Computed values

We ran r²SCAN on vacant O site in amorphous In–Zn oxide (In:Zn = 2:1) (model 4 (168 atoms/cell)) (remark: a learned potential made the glass; not checked against measurements; the RPA puts such levels lower in energy) and found that its transition level below conduction band (+2/0, between each charge's most stable site) is -0.79 eV.
When O_i in a-In-Ga-O (In:Ga = 3:1) (at a site where it rests at charge 0 as a peroxide ion, with O bonded to Ga at 2.03 Å, Ga at 2.03 Å, In at 2.22 Å, and O bonded to In at 2.25 Å, In at 2.29 Å) is calculated with DD-PBE0 (remark: a learned potential made the glass; not checked against measurements, and a related check on crystals missed; one site in one model), the transition level below conduction band (0/-2) is 1.12 eV and the transition level above valence band (0/-2) is 1.98 eV.